Simulation summary

Ru2CuAl3 (P4/nmm) by hybrid DFT (HSE06) => D(E) averaged from about 0.4 eV below to about 0.4 eV above E_F 0.226 states/eV per atom
AgCu4AuSn2 (Amm2) by r²SCAN+SOC => D(E) averaged from about 0.4 eV below to about 0.4 eV above E_F 0.256 states/eV per atom
Hf6NO (R-3) by optB88-vdW => D(E) averaged from about 0.4 eV below to about 0.4 eV above E_F 0.559 states/eV per atom
GaAl6P3As4 (C2/m), substitutional Mg impurity at the Al site (Mg(Al)) (next to 5 As and 1 P), 1 in 18 by DFT-PBEsol => D(E) averaged from about 0.4 eV below to about 0.4 eV above E_F 0.384 states/eV per atom
AgTaS3 (Cmcm), Au substituting for Ag, 1 in 6 by DFT (r2SCAN) (remark: doubtful: the average over energy may be far from the value at the Fermi level itself, and can even change the other way) => D(E) averaged from about 0.4 eV below to about 0.4 eV above E_F 0.037 states/eV per atom
Ca2Pt4CuGe3 (P-4m2), neutral Ca-site vacancy (V(Ca)), 30-atom cell by DFT-PBEsol => D(E) averaged from about 0.4 eV below to about 0.4 eV above E_F 0.472 states/eV per atom
PdNi5Te3Se5 (Cm) by DFT-PBEsol => D(E) averaged from about 0.4 eV below to about 0.4 eV above E_F 0.597 states/eV per atom, energy of mixing ΔE_mix (reference states: PdNi5Se8 and PdNi5Te8, both in space group F-43m) 10.11 meV atom⁻¹
GeSi4C4Sn (Cm) by GFN1-xTB (tight binding) => D(E) averaged from about 0.4 eV below to about 0.4 eV above E_F 0.143 states/eV per atom
Pd7SnP2 (Fmmm), substitutional Pt impurity at the Pd site (Pt(Pd)) (12-fold site), 1 in 21 by optPBE-vdW => D(E) averaged from about 0.4 eV below to about 0.4 eV above E_F 0.463 states/eV per atom
SrPd3Si (C2/m), substitutional Pt impurity at the Pd site (Pt(Pd)) (12-fold site), 1 in 18 by rev-vdW-DF2 => D(E) averaged from about 0.4 eV below to about 0.4 eV above E_F 0.399 states/eV per atom
MnRh2In (P4/mmm), neutral Rh-on-In antisite, under -1% of biaxial strain in the (001) plane, 32-atom cell by SOGGA11 => D(E) averaged from about 0.4 eV below to about 0.4 eV above E_F 0.820 states/eV per atom, spin polarisation near the Fermi level 46.51 %, total magnetic moment per cell 32.56 μ_B, max. atomic spin moment m_s 3.344 μ_B
Sc6InAl5 (C2/m), substitutional Cd impurity at the Al site (Cd(Al)) (site 3 of 3), 1 in 10 by DFT (r2SCAN) => D(E) averaged from about 0.4 eV below to about 0.4 eV above E_F 0.506 states/eV per atom
A15 Nb3Sn (Pm-3n), Pt substituting for Sn, 1 in 8 by DFT (r2SCAN) => D(E) averaged from about 0.4 eV below to about 0.4 eV above E_F 1.029 states/eV per atom
Cu4Zn8Sn (C2/m), neutral Zn-site vacancy (V(Zn)) (14-fold site), 26-atom cell by HISS => D(E) averaged from about 0.4 eV below to about 0.4 eV above E_F 0.236 states/eV per atom
Ag6InGa8 (R-3), neutral In-on-Ga antisite defect (In(Ga)) (10-fold site), 30-atom cell by hybrid DFT (HSE06) (remark: doubtful) => D(E) averaged from about 0.4 eV below to about 0.4 eV above E_F 0.235 states/eV per atom
In2CuMnS4 (I-42m) by vdW-DF-cx => D(E) averaged from about 0.4 eV below to about 0.4 eV above E_F 0.331 states/eV per atom, spin polarisation near the Fermi level -66.98 %, max. atomic spin moment m_s 3.830 μ_B
Fe3RhCo2 (P4/mmm) by DFT (r2SCAN) => D(E) averaged from about 0.4 eV below to about 0.4 eV above E_F 0.562 states/eV per atom, spin polarisation near the Fermi level -54.22 %, max. atomic spin moment m_s 3.266 μ_B
Zr5Zn (P4/mmm) by HSE03 => D(E) averaged from about 0.4 eV below to about 0.4 eV above E_F 1.031 states/eV per atom, VRH shear modulus G 41.47 GPa, aggregate Young's modulus Y (VRH) 108.4 GPa, stiffness matrix element C11 149.4 GPa, stiffness matrix element C12 50.90 GPa, stiffness matrix element C13 82.04 GPa
HfRh2Co (P4/mmm), neutral Hf-on-Co antisite defect (Hf(Co)), 32-atom cell by r²SCAN+rVV10 => D(E) averaged from about 0.4 eV below to about 0.4 eV above E_F 0.538 states/eV per atom, spin polarisation near the Fermi level -43.14 %, total magnetic moment per cell 15.12 μ_B, max. atomic spin moment m_s 2.059 μ_B
Sc5Ge2Te2 (Cmce), neutral Sc-on-Ge antisite defect (Sc(Ge)), 36-atom cell by hybrid DFT (HSE06) => D(E) averaged from about 0.4 eV below to about 0.4 eV above E_F 0.649 states/eV per atom
Ba3RuPd4Au4 (P2) by HISS+SOC => D(E) averaged from about 0.4 eV below to about 0.4 eV above E_F 0.295 states/eV per atom
MoRu4Al3 (I4/mmm), substitutional Ir impurity at the Ru site (Ir(Ru)), 1 in 16 by DFT (LDA) (remark: doubtful) => D(E) averaged from about 0.4 eV below to about 0.4 eV above E_F 0.431 states/eV per atom
TaWMoP3 (R3), neutral W vacancy, 24-atom cell by r²SCAN+SOC => D(E) averaged from about 0.4 eV below to about 0.4 eV above E_F 0.340 states/eV per atom
NbRh5Si (P4/mmm), neutral Si-on-Rh antisite defect (Si(Rh)) (11-fold site), 28-atom cell by DFT-PBEsol => D(E) averaged from about 0.4 eV below to about 0.4 eV above E_F 0.645 states/eV per atom
In3N2As (P3m1), substitutional S impurity at the N site (S(N)) (site 1 of 2), 1 in 8 by hybrid DFT (HSE06) => D(E) averaged from about 0.4 eV below to about 0.4 eV above E_F 0.103 states/eV per atom
TaW5Mo2 (Pbam), neutral W-on-Mo antisite defect (W(Mo)), 32-atom cell by r²SCAN+SOC => D(E) averaged from about 0.4 eV below to about 0.4 eV above E_F 0.393 states/eV per atom
YZr2Cu9 (R-3m), neutral Zr-on-Cu antisite defect (Zr(Cu)) (site 1 of 3), 36-atom cell by HSE03 => D(E) averaged from about 0.4 eV below to about 0.4 eV above E_F 0.696 states/eV per atom
Cu2Sb-type manganese aluminum germanide, substitutional Hg impurity at the Al site (Hg(Al)), 1 in 8 by hybrid DFT (HSE06) => D(E) averaged from about 0.4 eV below to about 0.4 eV above E_F 0.268 states/eV per atom, spin polarisation near the Fermi level -8.66 %, total magnetic moment per cell 29.44 μ_B, max. atomic spin moment m_s 3.960 μ_B
Th3Pt4 (R-3) by HISS => D(E) averaged from about 0.4 eV below to about 0.4 eV above E_F 0.463 states/eV per atom
ZrAu2 (I4/mmm), Pd substituting for Au, 1 in 18 by DFT (r2SCAN) => D(E) averaged from about 0.4 eV below to about 0.4 eV above E_F 0.472 states/eV per atom
Sc2MoGa5 (I4mm), neutral Mo-site vacancy (V(Mo)), 32-atom cell by hybrid DFT (HSE06) => D(E) averaged from about 0.4 eV below to about 0.4 eV above E_F 0.324 states/eV per atom
TaCu2Zn3 (P4/mmm), neutral Zn-on-Ta antisite defect (Zn(Ta)), 24-atom cell by DFT-PBEsol => D(E) averaged from about 0.4 eV below to about 0.4 eV above E_F 0.355 states/eV per atom